Simulation summary

According to r2SCAN + spin-orbit coupling, holes in CuBiO2 in No. 12 (remark: The undoped crystal's own electrons and holes change the coefficient by 10 μV/K or more up to 10¹⁹ per cm³ at 900 K, and the second set's often at heavier doping and lower temperature too. Those values, of which some even have their sign reversed, hang on the gap, and on giving electrons and holes the same relaxation time. r2SCAN usually makes a gap too narrow. HSE06 gives these bands a gap of 1.86 eV) has a thermopower at 900 K for a doping level of 1e+18 cm⁻³ of -249 uV/K, a thermopower at 900 K for a doping level of 1e+19 cm⁻³ of 578 uV/K, a thermopower at 900 K for a doping level of 1e+20 cm⁻³ of 447 uV/K and a thermopower at 900 K for a doping level of 1e+21 cm⁻³ of 252 uV/K. At the r2SCAN + spin-orbit coupling level, holes in GeIrTe in No. 14 (remark: The undoped crystal's own electrons and holes change the coefficient by 10 μV/K or more up to 10¹⁸ per cm³ at 900 K, and the second set's often at heavier doping and lower temperature too. Those values hang on the gap, and on giving electrons and holes the same relaxation time. r2SCAN usually makes a gap too narrow. HSE06 gives these bands a gap of 1.32 eV) shows a thermopower at 900 K for a doping level of 1e+18 cm⁻³ of 505 uV/K, a thermopower at 900 K for a doping level of 1e+19 cm⁻³ of 510 uV/K, a thermopower at 900 K for a doping level of 1e+20 cm⁻³ of 319 uV/K and a thermopower at 900 K for a doping level of 1e+21 cm⁻³ of 149 uV/K. According to r2SCAN + spin-orbit coupling, holes in ZnAlBS4 in I-4 has a thermopower at 900 K for a doping level of 1e+18 cm⁻³ of 821 uV/K, a thermopower at 900 K for a doping level of 1e+19 cm⁻³ of 623 uV/K, a thermopower at 900 K for a doping level of 1e+20 cm⁻³ of 425 uV/K and a thermopower at 900 K for a doping level of 1e+21 cm⁻³ of 230 uV/K. At the HSE06 + spin-orbit coupling level, electrons in BaPdSe2O6 in No. 15 shows a thermopower at 900 K for a doping level of 1e+18 cm⁻³ of -792 uV/K, a thermopower at 900 K for a doping level of 1e+19 cm⁻³ of -594 uV/K, a thermopower at 900 K for a doping level of 1e+20 cm⁻³ of -395 uV/K and a thermopower at 900 K for a doping level of 1e+21 cm⁻³ of -191 uV/K. At the r2SCAN + spin-orbit coupling level, electrons in Ga2Li2GeS6 in No. 43 shows a thermopower at 900 K for a doping level of 1e+18 cm⁻³ of -720 uV/K, a thermopower at 900 K for a doping level of 1e+19 cm⁻³ of -522 uV/K, a thermopower at 900 K for a doping level of 1e+20 cm⁻³ of -324 uV/K and a thermopower at 900 K for a doping level of 1e+21 cm⁻³ of -127 uV/K. At the HSE06 level, holes in SmKCs2Cl6 in No. 225 shows a thermopower at 900 K for a doping level of 1e+18 cm⁻³ of 834 uV/K, a thermopower at 900 K for a doping level of 1e+19 cm⁻³ of 635 uV/K, a thermopower at 900 K for a doping level of 1e+20 cm⁻³ of 437 uV/K and a thermopower at 900 K for a doping level of 1e+21 cm⁻³ of 238 uV/K. At the r2SCAN + spin-orbit coupling level, holes in Li2ZnGeS4 in Pc shows a thermopower at 900 K for a doping level of 1e+18 cm⁻³ of 760 uV/K, a thermopower at 900 K for a doping level of 1e+19 cm⁻³ of 562 uV/K, a thermopower at 900 K for a doping level of 1e+20 cm⁻³ of 365 uV/K and a thermopower at 900 K for a doping level of 1e+21 cm⁻³ of 180 uV/K. At the r2SCAN + spin-orbit coupling level, electrons in MgBe2As2 in P-3m1 (remark: The undoped crystal's own electrons and holes change the coefficient by 10 μV/K or more up to 10¹⁸ per cm³ at 900 K, and the second set's often at heavier doping and lower temperature too. Those values hang on the gap, and on giving electrons and holes the same relaxation time. r2SCAN usually makes a gap too narrow. HSE06 gives these bands a gap of 0.84 eV) shows a thermopower at 900 K for a doping level of 1e+18 cm⁻³ of -448 uV/K, a thermopower at 900 K for a doping level of 1e+19 cm⁻³ of -351 uV/K and a thermopower at 900 K for a doping level of 1e+20 cm⁻³ of -169 uV/K. According to HSE06 + spin-orbit coupling, holes in cadmium metavanadate in No. 12 has a thermopower at 900 K for a doping level of 1e+18 cm⁻³ of 873 uV/K, a thermopower at 900 K for a doping level of 1e+19 cm⁻³ of 674 uV/K, a thermopower at 900 K for a doping level of 1e+20 cm⁻³ of 476 uV/K and a thermopower at 900 K for a doping level of 1e+21 cm⁻³ of 277 uV/K. At the r2SCAN + spin-orbit coupling level, holes in Rb2SiS3 in No. 12 shows a thermopower at 900 K for a doping level of 1e+18 cm⁻³ of 806 uV/K, a thermopower at 900 K for a doping level of 1e+19 cm⁻³ of 608 uV/K, a thermopower at 900 K for a doping level of 1e+20 cm⁻³ of 410 uV/K and a thermopower at 900 K for a doping level of 1e+21 cm⁻³ of 213 uV/K. According to HSE06 + spin-orbit coupling, electrons in Ti3O3N2 in No. 8 has a thermopower at 900 K for a doping level of 1e+18 cm⁻³ of -693 uV/K, a thermopower at 900 K for a doping level of 1e+19 cm⁻³ of -495 uV/K, a thermopower at 900 K for a doping level of 1e+20 cm⁻³ of -298 uV/K and a thermopower at 900 K for a doping level of 1e+21 cm⁻³ of -109 uV/K. According to r2SCAN + spin-orbit coupling, electrons in NbLu3O7 in No. 2 has a thermopower at 900 K for a doping level of 1e+18 cm⁻³ of -772 uV/K, a thermopower at 900 K for a doping level of 1e+19 cm⁻³ of -573 uV/K, a thermopower at 900 K for a doping level of 1e+20 cm⁻³ of -376 uV/K and a thermopower at 900 K for a doping level of 1e+21 cm⁻³ of -183 uV/K. At the r2SCAN + spin-orbit coupling level, electrons in BaMgO2 in P4/nmm shows a thermopower at 900 K for a doping level of 1e+18 cm⁻³ of -566 uV/K, a thermopower at 900 K for a doping level of 1e+19 cm⁻³ of -369 uV/K and a thermopower at 900 K for a doping level of 1e+20 cm⁻³ of -183 uV/K. According to HSE06 + spin-orbit coupling, electrons in PbFCl-type yttrium fluorosulfide has a thermopower at 900 K for a doping level of 1e+18 cm⁻³ of -528 uV/K, a thermopower at 900 K for a doping level of 1e+19 cm⁻³ of -331 uV/K and a thermopower at 900 K for a doping level of 1e+20 cm⁻³ of -150 uV/K. According to r2SCAN + spin-orbit coupling, electrons in rock-salt scandium antimonide in No. 225 (remark: The undoped crystal's own electrons and holes change the coefficient by 10 μV/K or more up to 10²¹ per cm³ at 300 K, up to 10²¹ at 600 K and up to 10²¹ at 900 K, and the second set's often at heavier doping and lower temperature too. Those values hang on the overlap, and on giving electrons and holes the same relaxation time. r2SCAN can close a real gap. HSE06 gives these bands no gap) has a thermopower at 900 K for a doping level of 1e+18 cm⁻³ of -14 uV/K, a thermopower at 900 K for a doping level of 1e+19 cm⁻³ of -14 uV/K, a thermopower at 900 K for a doping level of 1e+20 cm⁻³ of -14 uV/K and a thermopower at 900 K for a doping level of 1e+21 cm⁻³ of -20 uV/K. At the r2SCAN + spin-orbit coupling level, holes in Zn3Ba4F14 in No. 189 (remark: The holes are so heavy that they may hop rather than move in bands, which the calculation assumes) shows a thermopower at 900 K for a doping level of 1e+18 cm⁻³ of 908 uV/K, a thermopower at 900 K for a doping level of 1e+19 cm⁻³ of 710 uV/K, a thermopower at 900 K for a doping level of 1e+20 cm⁻³ of 511 uV/K and a thermopower at 900 K for a doping level of 1e+21 cm⁻³ of 307 uV/K. According to r2SCAN + spin-orbit coupling, electrons in KBBF in No. 155 has a thermopower at 900 K for a doping level of 1e+18 cm⁻³ of -568 uV/K, a thermopower at 900 K for a doping level of 1e+19 cm⁻³ of -371 uV/K and a thermopower at 900 K for a doping level of 1e+20 cm⁻³ of -184 uV/K. At the HSE06 + spin-orbit coupling level, holes in NaCl-type lutetium bismuthide shows a thermopower at 900 K for a doping level of 1e+18 cm⁻³ of -19 uV/K, a thermopower at 900 K for a doping level of 1e+19 cm⁻³ of -19 uV/K, a thermopower at 900 K for a doping level of 1e+20 cm⁻³ of -18 uV/K and a thermopower at 900 K for a doping level of 1e+21 cm⁻³ of -2 uV/K. According to r2SCAN + spin-orbit coupling, holes in Sr3CaO4 in Cmmm has a thermopower at 900 K for a doping level of 1e+18 cm⁻³ of 881 uV/K, a thermopower at 900 K for a doping level of 1e+19 cm⁻³ of 683 uV/K, a thermopower at 900 K for a doping level of 1e+20 cm⁻³ of 485 uV/K and a thermopower at 900 K for a doping level of 1e+21 cm⁻³ of 290 uV/K. At the r2SCAN + spin-orbit coupling level, electrons in In2Ca2O5 in No. 46 shows a thermopower at 900 K for a doping level of 1e+18 cm⁻³ of -507 uV/K, a thermopower at 900 K for a doping level of 1e+19 cm⁻³ of -311 uV/K and a thermopower at 900 K for a doping level of 1e+20 cm⁻³ of -136 uV/K. At the r2SCAN + spin-orbit coupling level, holes in Ge2SeS3 in Cm shows a thermopower at 900 K for a doping level of 1e+18 cm⁻³ of 778 uV/K, a thermopower at 900 K for a doping level of 1e+19 cm⁻³ of 580 uV/K, a thermopower at 900 K for a doping level of 1e+20 cm⁻³ of 382 uV/K and a thermopower at 900 K for a doping level of 1e+21 cm⁻³ of 185 uV/K. At the r2SCAN + spin-orbit coupling level, holes in Ti4Pd3CaO12 in No. 204 (remark: The undoped crystal's own electrons and holes change the coefficient by 10 μV/K or more up to 10¹⁹ per cm³ at 600 K and up to 10²⁰ at 900 K, and the second set's often at heavier doping and lower temperature too. Those values, of which some even have their sign reversed, hang on the gap, and on giving electrons and holes the same relaxation time. r2SCAN usually makes a gap too narrow. HSE06 gives these bands a gap of 2.12 eV; The holes are so heavy that they may hop rather than move in bands, which the calculation assumes) shows a thermopower at 900 K for a doping level of 1e+18 cm⁻³ of -393 uV/K, a thermopower at 900 K for a doping level of 1e+19 cm⁻³ of -288 uV/K, a thermopower at 900 K for a doping level of 1e+20 cm⁻³ of 352 uV/K and a thermopower at 900 K for a doping level of 1e+21 cm⁻³ of 264 uV/K. According to HSE06 + spin-orbit coupling, electrons in HgLiPO4 in No. 113 has a thermopower at 900 K for a doping level of 1e+18 cm⁻³ of -535 uV/K, a thermopower at 900 K for a doping level of 1e+19 cm⁻³ of -338 uV/K and a thermopower at 900 K for a doping level of 1e+20 cm⁻³ of -157 uV/K. According to HSE06, electrons in holmium oxysulfate in No. 15 has a thermopower at 900 K for a doping level of 1e+18 cm⁻³ of -659 uV/K, a thermopower at 900 K for a doping level of 1e+19 cm⁻³ of -461 uV/K, a thermopower at 900 K for a doping level of 1e+20 cm⁻³ of -267 uV/K and a thermopower at 900 K for a doping level of 1e+21 cm⁻³ of -97 uV/K. According to HSE06 + spin-orbit coupling, electrons in SnGaF4 in No. 12 has a thermopower at 900 K for a doping level of 1e+18 cm⁻³ of -718 uV/K, a thermopower at 900 K for a doping level of 1e+19 cm⁻³ of -520 uV/K, a thermopower at 900 K for a doping level of 1e+20 cm⁻³ of -325 uV/K and a thermopower at 900 K for a doping level of 1e+21 cm⁻³ of -145 uV/K. At the HSE06 + spin-orbit coupling level, holes in Cd(H2PO3)2·H2O in No. 2 shows a thermopower at 900 K for a doping level of 1e+18 cm⁻³ of 822 uV/K, a thermopower at 900 K for a doping level of 1e+19 cm⁻³ of 623 uV/K, a thermopower at 900 K for a doping level of 1e+20 cm⁻³ of 425 uV/K and a thermopower at 900 K for a doping level of 1e+21 cm⁻³ of 229 uV/K. According to HSE06 + spin-orbit coupling, holes in Au2SrGeSe4 in No. 23 has a thermopower at 900 K for a doping level of 1e+18 cm⁻³ of 550 uV/K, a thermopower at 900 K for a doping level of 1e+19 cm⁻³ of 356 uV/K and a thermopower at 900 K for a doping level of 1e+20 cm⁻³ of 170 uV/K. According to HSE06 + spin-orbit coupling, holes in ST12 germanium has a thermopower at 900 K for a doping level of 1e+18 cm⁻³ of 507 uV/K, a thermopower at 900 K for a doping level of 1e+19 cm⁻³ of 490 uV/K, a thermopower at 900 K for a doping level of 1e+20 cm⁻³ of 298 uV/K and a thermopower at 900 K for a doping level of 1e+21 cm⁻³ of 126 uV/K. According to HSE06 + spin-orbit coupling, holes in Cu2SrBaS2F2 in No. 99 has a thermopower at 900 K for a doping level of 1e+18 cm⁻³ of 735 uV/K, a thermopower at 900 K for a doping level of 1e+19 cm⁻³ of 536 uV/K, a thermopower at 900 K for a doping level of 1e+20 cm⁻³ of 338 uV/K and a thermopower at 900 K for a doping level of 1e+21 cm⁻³ of 142 uV/K. According to HSE06 + spin-orbit coupling, holes in baddeleyite-type TiO2 in P21/c has a thermopower at 900 K for a doping level of 1e+18 cm⁻³ of 800 uV/K, a thermopower at 900 K for a doping level of 1e+19 cm⁻³ of 601 uV/K, a thermopower at 900 K for a doping level of 1e+20 cm⁻³ of 404 uV/K and a thermopower at 900 K for a doping level of 1e+21 cm⁻³ of 211 uV/K. At the r2SCAN + spin-orbit coupling level, holes in BaCsPS4 in No. 62 shows a thermopower at 900 K for a doping level of 1e+18 cm⁻³ of 718 uV/K, a thermopower at 900 K for a doping level of 1e+19 cm⁻³ of 520 uV/K, a thermopower at 900 K for a doping level of 1e+20 cm⁻³ of 321 uV/K and a thermopower at 900 K for a doping level of 1e+21 cm⁻³ of 128 uV/K. At the r2SCAN + spin-orbit coupling level, holes in Sr6CaHfB6O18 in No. 148 (remark: The holes are so heavy that they may hop rather than move in bands, which the calculation assumes) shows a thermopower at 900 K for a doping level of 1e+18 cm⁻³ of 846 uV/K, a thermopower at 900 K for a doping level of 1e+19 cm⁻³ of 648 uV/K, a thermopower at 900 K for a doping level of 1e+20 cm⁻³ of 450 uV/K and a thermopower at 900 K for a doping level of 1e+21 cm⁻³ of 251 uV/K.